DFT results

At the DFT-r2SCAN level, intermetallic Ag9GaAl2 [No. 123] shows an Al quadrupolar coupling constant C_Q (absolute value) of 0.327 MHz and a highest Al NQR frequency of 0.098 MHz.
At the DFT-r2SCAN level, lanthanum iridium silicide (LaIrSi2) [No. 63] shows an imaginary part of the interband dielectric function at 0.5 eV of 53, an imaginary part of the interband dielectric function at 0.75 eV of 32, an imaginary part of the interband dielectric function at 1 eV of 25, an imaginary part of the interband dielectric function at 1.25 eV of 17, an imaginary part of the interband dielectric function at 1.5 eV of 14 and an imaginary part of the interband dielectric function at 2 eV of 14.
According to DFT-r2SCAN, Ca14Si19 [R-3c] has a PDOS(E_F) of calcium 3d orbitals per eV per atom of Ca of 0.23 and a PDOS(E_F) of silicon 3p orbitals per eV per atom of Si of 0.13.
At the r2SCAN+rVV10 level, strontium calcium zinc selenide (SrCa2ZnSe4) [No. 63] shows a Ca quadrupolar coupling constant C_Q (absolute value) of 1.52 MHz, a highest Ca NQR frequency of 0.325 MHz, a main component V_zz of the EFG tensor at Zn of -1.51 ×10²¹ V/m², an electric field gradient asymmetry η at the zinc nucleus of 0.95, a Zn quadrupolar coupling constant C_Q (absolute value) of 4.47 MHz and a highest Zn NQR frequency of 1.19 MHz.
At the DFT-r2SCAN level, intermetallic MgCu2Zn [No. 225] shows an average volume per atom of 14 Å3/atom.
According to DFT-r2SCAN, YMgPd5Si2 [P4/mmm] has an occupation n_4d per Y atom of 2.0, a mean energy of the filled yttrium 4d states measured from the Fermi level of -3.10 eV, an occupation n_4d per Pd atom of 9.3, a mean energy of the filled palladium 4d states measured from the Fermi level of -3.63 eV, an occupation n_3p per Si atom of 3.1 and a mean energy of the filled silicon 3p states measured from the Fermi level of -4.09 eV.
At the DFT-r2SCAN level, Zr6Co16Al7 [Fm-3m] shows an average volume per atom of 14 Å3/atom.
At the r2SCAN+rVV10 level, cesium potassium uranium selenide (Cs2KUSe4) [No. 10] shows a main component V_zz of the EFG tensor at K of -1.62 ×10²¹ V/m², an electric field gradient asymmetry η at the potassium nucleus of 0.83, a K quadrupolar coupling constant C_Q (absolute value) of 2.36 MHz and a highest K NQR frequency of 1.31 MHz.